First-principles data

compound; case; theory; remark; result
cation-codoped polar orthorhombic HfO₂ containing La (12.5% of cation sites) and Ta (12.5% of cation sites); stress-free boundary conditions, one quasirandom Hf₂₄La₄Ta₄O₆₄ simulation cell, whole-cell polarization switching that swaps polar and spacer layers; LDA; "not checked against measurements; the polar phase is strongly distorted"; "energy of the reversed state relative to the start, with the dopants left in place -11.1 meV per formula unit; spontaneous polarization (half the charge switched along c) 53.0 μC/cm²"
Zr-doped InGaZnO₄ (R3m, 4% of Ga sites, 4.9×10²⁰ cm⁻³); non-SOC calculation, crystal with distinct Ga and Zn layers, ordered array of charge-neutral dopants, undoped lattice constants from r2SCAN; r²SCAN; not checked against measurements; "mean energy of the Zr d level in the conduction band (above the valence band edge) 4.80 eV; bottom of the Zr d level in the conduction band (above the valence band edge) 4.63 eV; top of the Zr d level in the conduction band (above the valence band edge) 5.04 eV; filling of the Zr d level in the conduction band 0.0 %; share on Zr of the Zr d level in the conduction band 49 %"
the gas-phase ligand exchange SiHCl3 + Zn(C2H5)2 → SiCl3CH2CH3 + ZnH(C2H5); -; ωB97M-V//ωB97X-D3(BJ); not checked against measurements; "reaction enthalpy at 298 K -51.3 kJ/mol; Gibbs energy of reaction at 100 °C and 1 bar -49.2 kJ/mol; Gibbs energy of reaction at 200 °C and 1 bar -49.1 kJ/mol; Gibbs energy of reaction at 300 °C and 1 bar -49.2 kJ/mol; Gibbs energy of reaction at 400 °C and 1 bar -49.4 kJ/mol"
cleavage by aqueous HF of the Ge–N bond in a Ge(OH)₃-NHGe(OH)₃ cluster modeling the oxidized surface of germanium nitride; 3 extra explicit H2O, [etchant] = 1 M, associative pathway; PBE0-D3(BJ)/SMD//B3LYP-D4; this method missed its lab check; "Gibbs energy barrier at 25 °C (largest rise from the reactants or any minimum reached first) 24.6 kJ/mol; log10 of the Eyring rate per bond in s⁻¹ (25 °C, 1 mol/L of etchant) 8.5"
gaseous SnMe3(NSi2H6)⁻; doublet, anion of: (disilylamido)trimethyltin; ωB97X-D3(BJ); the ion is at best metastable; zero-point energy 4.405 eV
CH3CH2CH2CH3 adsorbed on Si-terminated ZrSi2(021) (axes c < a < b); -; optB88-vdW//rev-vdW-DF2; the same calculation in rev-vdW-DF2 missed its lab check; "adsorption energy (negative if bound) -0.46 eV; formation energy (against CH4(g) and H2(g)) 1.50 eV"
CoCl₂ (101̄4); reaction Co* + PEt3(g) → Co(PEt3)* at a top Co atom (originally bonded to 5 Cl), surface unit cell of 1.49 nm²; HSE06-D3(BJ)//r²SCAN+rVV10; "not checked against measurements; another spin state is close in energy"; reaction energy of the ligand's uptake -1.63 eV
I atom loss from gaseous BOI to form BO; -; ωB97M-V//ωB97X-D3(BJ); not checked against measurements; bond dissociation energy at 0 K 3.63 eV
a-SiO₂ with 4.1 OH/nm²; reaction O-H* + Si(nPr)Cl3 → O-Si(nPr)Cl2* + HCl (first ligand exchange), surface cell area 1.45 nm²; transition-state theory on RPBE//r²SCAN+rVV10; "r2SCAN+rVV10 missed its lab check on barriers; a higher saddle may lie on the way; one patch of a glass that a learned potential made"; "log10 of the rate of crossing the barrier in s⁻¹ (from the gas at 1 Torr, per free site, 100 °C) -21.2; log10 of the rate of crossing the barrier in s⁻¹ (from the gas at 1 Torr, per free site, 200 °C) -17.0; log10 of the rate of crossing the barrier in s⁻¹ (from the gas at 1 Torr, per free site, 300 °C) -14.3; log10 of the rate of crossing the barrier in s⁻¹ (from the gas at 1 Torr, per free site, 400 °C) -12.3"
famatinite-type Cu₃AsSe₄; relaxed using the r2SCAN functional; r²SCAN + Boltzmann transport with a constant mean free path; "this method missed its lab check; a component's sign depends on the scattering that is assumed"; "ordinary weak-field Hall coefficient at 295 K (negative if electron-like) (field along a) 12.4 ×10⁻¹⁰ m³/C; ordinary weak-field Hall coefficient at 295 K (negative if electron-like) (field along c) 2.04 ×10⁻¹⁰ m³/C; ordinary weak-field Hall coefficient at 295 K (negative if electron-like) (averaged over directions) 8.94 ×10⁻¹⁰ m³/C"
third transition state in the aqueous cleavage of the Sn-O bond of Sn(OH)3-OSn(OH)3 (a cluster model of SnO2) by NH2OH (by its O); "3 further explicit waters, etchant at 1 mol/L, a path on which the metal first binds the new group; at this point: 2 H transfers"; ωB97M-V/SMD//B3LYP-D4; -; "Sn-O Wiberg bond order (bond to the leaving group) 0.22; intrinsic atomic orbital charge on the central Sn 1.93 e; intrinsic atomic orbital charge on the leaving O -0.75 e"
Si(001) surface covered with Si₄O₅N₂; Si dangling bond (backed by three Si, a centre of the Pb family) near the interface, 0.9 Å into the Si from interface 1, total charge 0, reaction: Si-H + HF → Si-F + H2; r²SCAN+rVV10; "one path at one site in one model; the reactants have a lower arrangement; not checked against measurements"; "forward barrier 1.31 eV; reaction energy (final less initial state) -0.63 eV"